DFT results

Q: What does r2SCAN+rVV10 give for alpha-I₂Zr in P2₁/m?
A: The crystallographic density Dx is 5.94 g/cc, the energy relative to competing phases is -57 meV atom⁻¹ and the cohesive energy is 4.01 eV atom⁻¹.